Crystal & Space group & System & experiment & Theory & Remark & Result \\
\hline
Ag₅Ca & F-43m & - & - & MACE-MPA-0 (machine-learned potential) & - & bulk modulus 60 GPa \\
Al₂GaPAs₂ & P3m1 & under biaxial strain of +2.4% in the (0001) plane, other dimensions fixed & - & DFT-HSE06 & - & calculated band gap 1.93 eV \\
MnSi₂ & P6₄22 & - & MnSi2 (tetragonal): density 5.24 g/cm³ & DFT-r2SCAN & - & lattice constant a 4.322 Å; lattice constant c 6.381 Å; density 5.362 g/cm³; mean distance to the nearest neighbour 2.464 Å \\
RbSbTe₂ & R-3m & - & - & DFT-r2SCAN & doubtful & hole mass (harmonic mean over directions) 0.958 m_e \\
Na₆OS₂ & P-3m1 & - & - & DFT-r2SCAN & - & static dielectric constant 18.7 \\
AlGa₂IrSc₃Ge₂ & Amm2 & - & - & r²SCAN+SOC & - & formation energy -0.90 eV/atom \\
AuScBa₂O₆ & Fm-3m & - & - & DFT-PBEsol & - & elastic constant C44 82.70 GPa; Poisson's ratio (Hill average) 0.258; longitudinal speed of sound in a polycrystal 5.957 km/s; transverse speed of sound in a polycrystal 3.403 km/s; elastic Debye temperature 473.3 K \\
SnInCu & P6₃mc & lattice parameters set to AuInSn values & - & DFT-r2SCAN & - & mean distance to the nearest neighbour 2.726 Å; mean distance from the Cu site to its 7 nearest neighbours 2.802 Å \\
SbSO & I4/mmm & - & - & SevenNet-0 (machine-learned potential) & without LO-TO splitting & highest zone-center phonon frequency 481 cm-1 \\
AlZnSm₂ & P4/mmm & - & - & DFT-PBEsol & - & lowest optical phonon at the zone centre (negative if imaginary) 83.29 cm⁻¹ \\
CdZnPb2As4 & I-4 & - & - & r²SCAN+SOC & doubtful: it includes the strain energy of another functional's geometry & formation energy -0.08 eV/atom \\
VTiCN & I41md & - & - & mBEEF & - & density of states within about 0.2 eV of the Fermi level 0.481 states/eV per atom \\
CsCdClBr2 & P21/m & - & - & DFT-PBEsol & - & calculated band gap 3.09 eV \\
La2Zn2AsSbO2 & P4mm & - & - & MACE-MPA-0 (machine-learned potential) & - & volume 20.3 Å³/atom \\
Zn₂MgS₃ & P3m1 & - & - & r²SCAN+rVV10 & - & calculated smallest direct gap 2.830 eV \\
Pd3Cu2Ge & Cmmm & -2% uniaxial strain along [010] & - & DFT-PBEsol & - & volume 13.4 Å³/atom \\